Cu2CdI2Br2 (P2) by r2SCAN with spin–orbit coupling => valence split off energy 0.20 eV, valence spin splitting 11 meV, valence spin splitting coefficient α 0.30 eV Å, conduction spin splitting 0.00 meV, conduction spin splitting coefficient α 0.18 eV Å
Ca3Zn2In2 (Cmmm, no. 65) by r2SCAN => interband ε2 (0.5 eV) 58, interband ε2 (0.75 eV) 29, interband ε2 (1 eV) 22, interband ε2 (1.25 eV) 20, interband ε2 (1.5 eV) 17, interband ε2 (2 eV) 9.0
Na8Sb2S (C2/m, no. 12) by r2SCAN+rVV10 => mean Bader basin volume (Na) 11.4 Å³, mean Bader basin volume (Sb) 72.6 Å³, mean Bader basin volume (S) 51.0 Å³
KAgY2F8 (Pmmm) by r2SCAN => mean Bader charge (K) 0.89 e, mean Bader charge (Ag) 0.81 e, mean Bader charge (Y) 2.42 e, mean Bader charge (F) -0.82 e
Mg2AgAl (Cmcm, no. 63) by r2SCAN => width of hyperbolic range 0.00 eV, mean interband ε2 from 800 to 2500 nm 66
TiWMn2 (P4/mmm, no. 123) by r2SCAN => mean Bader charge (Ti) 1.26 e, mean Bader charge (W) 0.02 e, mean Bader charge (Mn) -0.64 e
KSrBe2(BO3)2F (P63/m, no. 176) by r2SCAN => electron density of states mass 0.56 m_e, effective density of conduction states at 300 K 1.1e+19 per cm³, distance to the next conduction band 0.68 eV, hole mass 3.3 m_e, hole density of states mass 9.3 m_e, effective density of valence states at 300 K 7.1e+20 per cm³
Gd3NpO4Br4 (Amm2) by HSE06 => calculated band gap 3.18 eV
Ba2MgZn (Fm-3m) by r2SCAN => volume 38.0 Å³ per atom
MgPd3Au (C2/c) by r2SCAN => formation energy -0.43 eV per atom
CsTl2NpCl8 (P-1, no. 2) by r2SCAN+rVV10 => formation energy -1.72 eV per atom
Ni3Zn2 (Fdd2) by r2SCAN => formation energy -0.10 eV per atom